compound	symmetry	case	method	result
hexagonal MgCsBr3	P6_3/mmc	(10-10) surface, 6.5 Å slab	HISS	theoretical band gap 5.90 eV
(010) SmSeO$_{3}$Cl surface	Pnma	thickness t = 3.6 Å	HSE06	ionization potential 7.83 eV